First-principles data

With r2SCAN+D3(BJ), we obtain for ordered Ga0.5Al0.5Te0.375Se0.125S0.5 (P3m1, No. 156) (uniaxially strained by -3% along [11-20]) (remark: doubtful) an orientationally averaged effective hole mass (harmonic average) of 0.276 mₑ.
With PBEsol, we obtain for FeIr2Rh (I-4m2) a minimum optical phonon frequency ω_min at the Γ point (imaginary modes negative) of 137.7 1/cm.
Calculations on InSiS3 (P-31m, No. 162) (uniaxially strained by +1% along [1-100]) with r2SCAN+D3(BJ) yield an atomic volume of 21.8 A^3/atom.
With PBEsol, we obtain for CrCo2NiN (P4/mmm, No. 123) a ΔHf of -0.10 eV atom⁻¹.
Calculations on moganite (SiO2) (uniaxially strained by -3% along [100]) with PBEsol (remark: doubtful) yield an orientationally averaged effective hole mass (harmonic average) of 3.081 mₑ.
Calculations on tetragonal CHN (I4mm, No. 107) (1.5 GPa) with HSE06+D3 yield a volume strain εV of -14.77 %.
Calculations on Zr2TiTe6 (C2/m, No. 12) with vdW-DF2 yield a DOS within ~0.2 eV of EF of 0.350 states/eV per atom.
With SCAN, we obtain for MnNiGe4 (P4/mmm, No. 123) a DOS within ~0.2 eV of EF of 0.362 states/eV per atom, a spin polarization P close to the Fermi level of 4.69 % and a maximum site-projected spin moment of 3.322 Bohr magnetons.
With PBE0, we obtain for MgHg5S6 (R32, No. 155) a calculated minimum direct band gap of 1.687 eV.
Calculations on Ni6CuAgIn4 (I4/mmm, No. 139) (in the unit cell of Ni6CuAgAl4) with PET-OMat-S (machine-learned potential) yield a Voigt–Reuss–Hill shear modulus of 61.02 GPa, a polycrystalline Young's modulus (Hill) of 171.2 GPa, an elastic stiffness constant C11 of 435.4 GPa, an elastic stiffness constant C12 of 170.5 GPa, an elastic stiffness constant C13 of 285.9 GPa and an elastic stiffness constant C33 of 296.7 GPa.
With PET-OMat-S (machine-learned potential), we obtain for CrTi2HfC2N2 (Cm, No. 8) (Cm ordering, 42% unlike pairs) an E_rel (reference: Cm ordering, 29% unlike pairs) of -12.65 meV/atom.
With r2SCAN+D3(BJ), we obtain for W2MoSe4Te2 (P3m1, No. 156) a ΔHf of -0.47 eV atom⁻¹.
With rev-vdW-DF2, we obtain for W3S2Se4 (P3m1, No. 156) (remark: doubtful) an orientationally averaged effective hole mass (harmonic average) of 0.928 mₑ.
With optB86b-vdW, we obtain for Pt2Si (Fm-3m) a minimum optical phonon frequency ω_min at the Γ point (imaginary modes negative) of 157.7 1/cm.
With r²SCAN, we obtain for Fe4CoSn2 (R-3m, No. 166) (6 GPa) a magnetic moment per atom of 1.64 μ_B/atom.
Calculations on Li2CaNb2O7 (I4/mmm) with SevenNet-0 (machine-learned potential) yield an atomic volume of 12.2 A^3/atom.